Calculated properties

Calculations on monoclinic Rb3DyBi2Te6 (C2/m) with r²SCAN+rVV10 yield an electron density of states mass of 0.80 m_e, an effective density of conduction states at 300 K of 1.8e+19 per cm³, a distance to the next conduction band of 0.40 eV, a hole mass of 1.0 m_e, a hole density of states mass of 5.9 m_e and an effective density of valence states at 300 K of 3.6e+20 per cm³. With r²SCAN+rVV10, we obtain for hexagonal Y6ZnSb2 (P-62m) an electrons per atom (filled shells, Sb 5p) of 3.9 and a band centre from the Fermi level (filled shells, Sb 5p) of -3.25 eV. With r2SCAN meta-GGA, we obtain for monoclinic Sc3Zn2In4 (C2/m) a reflectance (450 nm) of 48 %, a reflectance (550 nm) of 50 %, a reflectance (633 nm) of 52 % and a reflectance (650 nm) of 52 %. With r2SCAN meta-GGA, we obtain for LaNi3GaB (P6/mmm) a wavelength (dip in reflectance) of 650 nm and a reflectance (dip in reflectance) of 45 %. Calculations on tetragonal Ba2InAl4Ge3 (P-4m2) with r2SCAN meta-GGA yield an interband ε2 (0.5 eV) of 46, an interband ε2 (0.75 eV) of 32, an interband ε2 (1 eV) of 27, an interband ε2 (1.25 eV) of 22, an interband ε2 (1.5 eV) of 19 and an interband ε2 (2 eV) of 22. With r2SCAN meta-GGA, we obtain for BaSr3Np2N6 (C2/m) a net magnetic moment of 0.0 μB per atom. Calculations on tetragonal In2TeSe4 (I4/m) with r²SCAN+rVV10 yield an elastic constant (C11) of 51.6 GPa, an elastic constant (C12) of 3.1 GPa, an elastic constant (C13) of 11.3 GPa, an elastic constant (C33) of 80.0 GPa, an elastic constant (C44) of 13.1 GPa and an elastic constant (C66) of 17.0 GPa. With r²SCAN+rVV10 shifted to the HSE06 gap, we obtain for triclinic C8H3Cl3N2O2 (P-1) an onset of direct absorption at 1 per μm of 3.92 eV, a computed onset above band gap of 0.04 eV, an onset of direct absorption at 10 per μm of 3.95 eV, a direct absorption at 589 nm of 0.00 per μm and an efficiency of an ideal solar cell 0.5 μm thick by direct absorption of 0.1 %.